DFT results

Formula, System, Method, Remark, Result
atomic F on the stepped Ir(211) surface, "the most weakly bound atom of an adsorbed layer of 5.5 F atoms/nm² (4 per cell), with the others left on the surface, most stable site", rev-vdW-DF2, -, "largest displacement of a host atom (in the cell, from all its F atoms together) 0.06 Å; strain energy of the host lattice (in the cell, from all its F atoms together) 0.12 eV"
cubic diamond (carbon), "substitutional Ag dopant, charge +2, spin 1/2, about C3v symmetry, nucleus: C with 4 C at 1.52 to 1.54 Å, 3.64 Å from the atom with the most spin, mean of 3 alike", r²SCAN on HSE06 geometries, in a test radical the isotropic part was over 25% off the all-electron value, isotropic ¹³C hyperfine coupling a 10.0 MHz; axial ¹³C hyperfine coupling b (A∥ = a + 2b) 1.83 MHz
amorphous oxide of In and Ga in the atomic ratio 1:5, "Ga atom (bonded to 4 O at 1.80 to 1.88 Å) (the lower in coupling of 2 such), pristine, quenched model 4", HSE06 on r²SCAN geometries, such values missed their lab check; a learned potential made the glass, quadrupole coupling C_Q of ⁷¹Ga 14.5 MHz
"bare Ge(100), with buckled dimers (p(2×2))", "Hf atom (bonded to 4 N, and to 2 Ge of the surface) of intact adsorbed Hf(NMe2)4, coverage 0.78 per nm²", HSE06 ΔSCF on r²SCAN+rVV10 geometries, "not checked against measurements; less sure, as electrons probably drifted into a level that the hole pulls down; less sure for a transition metal in a compound", core-level Hf 4f7/2 binding-energy shift (relative to Hf bonded to 4 N in gaseous Hf(NMe2)4) 0.81 eV